Simulation summary

formula & space group & theory & remark & result \\
\hline
BaIn2P2 & P63/mmc & r2SCAN & - & hole effective mass (harmonic mean over directions) 0.126 m_e \\
KICl2 & R-3m & LDA & - & hole effective mass (harmonic mean over directions) 1.069 m_e; polycrystalline shear modulus in the Voigt-Reuss-Hill approximation 6.62 GPa; Young's modulus (Voigt–Reuss–Hill average) 17.71 GPa; C$_{11}$ 30.03 GPa; C$_{12}$ 19.12 GPa \\
GaAlTe3 & Cmc21 & rVV10 & - & hole effective mass (harmonic mean over directions) 0.468 m_e; polycrystalline shear modulus in the Voigt-Reuss-Hill approximation 12.53 GPa; Young's modulus (Voigt–Reuss–Hill average) 33.09 GPa; highest Γ-point phonon frequency of the simulation cell 261.8 cm⁻¹; Poisson's ratio (Hill) 0.321 \\
Cs$_{2}$AcLaSe$_{4}$ & P2/m & PBEsol & doubtful & hole effective mass (harmonic mean over directions) 0.594 m_e \\
PbGaAlO$_{4}$ & P4/nbm & revTPSS & - & hole effective mass (harmonic mean over directions) 0.885 m_e \\
Ti$_{2}$GeO$_{6}$ & P$\bar{3}$1m & PBEsol & - & hole effective mass (harmonic mean over directions) 0.976 m_e; polycrystalline shear modulus in the Voigt-Reuss-Hill approximation 133.1 GPa; Young's modulus (Voigt–Reuss–Hill average) 335.9 GPa; C$_{11}$ 429.1 GPa; C$_{12}$ 156.7 GPa \\
In2Al4P3As3 & P3m1 & r2SCAN & - & hole effective mass (harmonic mean over directions) 0.326 m_e \\
RbScTe2 & R-3m & mBJ & - & hole effective mass (harmonic mean over directions) 0.377 m_e \\
LaO6Ra2Ru & Fm-3m, cubic & r2SCAN & not the ground state; doubtful & hole effective mass (harmonic mean over directions) 2.410 m_e \\
KNaIn$_{2}$Br$_{4}$ & P2/m & TASK & - & hole effective mass (harmonic mean over directions) 1.349 m_e \\
BaCaMgTe3 & Cmcm & PBEsol & - & hole effective mass (harmonic mean over directions) 0.414 m_e \\
CsRbSrSe$_{2}$O$_{8}$ & R3m & WC & doubtful & hole effective mass (harmonic mean over directions) 4.000 m_e \\
Lu2TaBiO8 & C2 & PBEsol & - & hole effective mass (harmonic mean over directions) 2.106 m_e; polycrystalline shear modulus in the Voigt-Reuss-Hill approximation 52.88 GPa; Young's modulus (Voigt–Reuss–Hill average) 141.7 GPa; Poisson's ratio (Hill) 0.340; isotropic aggregate V$_{P}$ 4.695 km s⁻¹ \\
BSiAsN4 & R3 & WC & - & hole effective mass (harmonic mean over directions) 1.201 m_e \\
PtBr$_{2}$ClI & C2/m & rVV10 & - & hole effective mass (harmonic mean over directions) 1.291 m_e; polycrystalline shear modulus in the Voigt-Reuss-Hill approximation 12.85 GPa; Young's modulus (Voigt–Reuss–Hill average) 33.52 GPa; highest Γ-point phonon frequency of the simulation cell 259.9 cm⁻¹; mixing enthalpy with respect to C2/m PtCl$_{3}$I and C2/m PtBr$_{3}$I 8.564 meV per atom; Poisson's ratio (Hill) 0.304 \\
CaLuNO & Pmma & r2SCAN & - & hole effective mass (harmonic mean over directions) 0.520 m_e \\